r2SCAN predicts that Al2Mn2Ge (space group P-3m1) has an E_form of -0.1 eV/atom. PBEsol gives SnCuHf (space group P4/nmm) a ρ(300 K) of 26 μΩ cm. DD-PBE0 predicts that PtSnS3Se (space group Cm) (+2% strain applied along the [001] axis) has a calculated Eg of 1.1 eV. PET-OMAD-S (machine-learned potential) gives Al3InN4 (space group Amm2) (+1.5% (001) biaxial strain) an average κL at room temperature of 70.67 W/(m·K) and a directionally averaged lattice thermal conductivity at room temperature without isotope scattering of 71.06 W/(m·K). LDA gives MgRb2CsBr5 (space group Immm) (-0.75% (100) biaxial strain) an average volume per atom of 34 Å³/atom. B3PW91 predicts that alpha-BeO has a calculated Eg of 9.8 eV. Experiment gives it a band gap of 10.6 eV. optB88-vdW predicts that ScTaAl4 (space group F-43m) (remark: doubtful: it includes the strain energy of another functional's geometry) has an E_form of -0.4 eV/atom. TPSS predicts that MoPt2Cu (space group P4/mmm) has a near-Fermi-level density of states (DOS, window half-width ≈ 0.2 eV) of 0.529 states/eV per atom and an average electron speed at the Fermi level of 5.397 10⁵ m/s. r2SCAN gives IrNi7 (space group Fm-3m) a density of 11.24 g cm⁻³, a mean distance to the closest neighbouring atom of 2.507 Å, an a-axis lattice constant of 7.090 Å and an average of the 12 shortest interatomic distances from the Ir site of 2.507 Å. DD-r2SCANH gives AlCu2BSe4 (space group I-4) a calculated min. direct gap of 2.745 eV. MEAM (force field) gives Al3Ni (space group C2/m) (+1% strain applied along the [100] axis) a strain energy Es of 3.716 meV atom⁻¹ and a uniaxial stress σ (positive in tension) of 0.687 GPa. HSE06+D3(BJ) predicts that MgAl2Se4 (space group P-42m) has a calculated Eg of 3.2 eV. r2SCAN+D3(BJ) predicts that YbOCl (space group R-3m) (pressurized to 4 GPa) has a relative volume variation of -6.745 %. HSE06 gives antifluorite K2Te (+3% strain applied along the [001] axis) a density of 2.447 g cm⁻³, a mean distance to the closest neighbouring atom of 3.567 Å, a d_min(K–first shell) of 3.567 Å, a largest K–ligand distance in the first coordination shell of 3.567 Å and a mean transverse normal strain of -0.774 %. In experiments on unstrained K2Te (fluorite, Fm-3m), the density is 2.51 g/cm³ (X-ray). PBEsol predicts that GaCdSbSe (space group R3m) has an E_form of -0.3 eV/atom. HSEsol predicts that ZrPdNiGa (space group F-43m) has an average volume per atom of 15 Å³/atom. SOGGA gives GaInAlAsP2 (space group C222_1) (remark: doubtful) a total (electronic + ionic) dielectric constant of 13. PBEsol gives AlGaNAs (space group P3m1) a near-Fermi-level density of states (DOS, window half-width ≈ 0.2 eV) of 0.081 states/eV per atom. EAM (force field) predicts that PdTiZr (space group P4/nmm) (+1.6% (001) biaxial strain) (remark: doubtful: it relaxed to a cell whose proportions differ from the given one's by over 8%) has an average volume per atom of 19 Å³/atom. r2SCAN gives MgSiP2O8 (space group C2/m) an average volume per atom of 10 Å³/atom. SOGGA11 predicts that ZrHfN2Se (space group C2/m) has a calculated Eg of 0.6 eV. SevenNet-0 (machine-learned potential) gives PdIr2Si2 (space group P4/mbm) (remark: without LO-TO splitting) a highest Γ-point phonon frequency of 406 cm^-1. PBEsol gives L12 Cu3Al an average volume per atom of 12 Å³/atom. PBEsol predicts that AlInBeSe4 (space group I-4) has a direction-averaged optical dielectric constant of 7.130 and a zero-frequency electronic refractive index (directional average) of 2.670.